HSE06 run on ordered Sr₂Sb₀.₅As₀.₅ (Cmcm) (remark: doubtful: it includes the strain energy of another functional's geometry) finished: energy of mixing from Sr2Sb and Sr2As in the I4/mmm structure = 14.14 meV/atom